Calculated properties

compound & symmetry & system & theory & result & expt. \\
\hline
Al2 Si2 Sn1 & Amm2 & - & r2SCAN & net magnetization 0.0 Bohr magnetons per atom & - \\
As2 C1 Ca5 & P2$_1$2$_1$2$_1$ & - & r2SCAN & E$_{form}$ -0.8 eV atom⁻¹ & - \\
Al3 Rh4 Ti1 & P4/mmm & - & r2SCAN & compression modulus 213 GPa & - \\
aluminum antimonate (AlSbO$_4$) & P$\bar{4}$2$_1$m & - & r2SCAN+rVV10 & net magnetization 0.0 Bohr magnetons per atom & - \\
MoPO4·H2O & C2/c, #15 & - & r2SCAN & net magnetization 0.0 Bohr magnetons per atom & - \\
Br6 Na1 Rb2 Sc1 & Fm$\bar{3}$m & - & r2SCAN+rVV10 & shear modulus 12 GPa; tensile modulus 31 GPa & - \\
copper(III) oxide (Cu$_2$O$_3$) & Fdd2 & (310) face & r2SCAN & E$_{surf}$ 1.0 J/m² & - \\
B1 Co1 Ni1(311) slab & Fmmm & - & r2SCAN & E$_{surf}$ 2.5 J/m² & - \\
Au3 Bi2 Cs3(100) slab & Cmcm & - & r2SCAN & ionization potential 2.1 eV & - \\
ordered Hf$_{0.5}$Zr$_{1.5}$C & Cmmm & - & r2SCAN & E$_{form}$ -0.7 eV atom⁻¹ & - \\
chalcopyrite-type zinc tin phosphide & - & - & HSE06 & theoretical E$_{gap}$ 1.7 eV & band gap 1.66 eV (chalcopyrite, at Γ) \\
InGeF7 & P21 & no spin & r2SCAN+U+rVV10 & V/N 12 Å³ per atom & - \\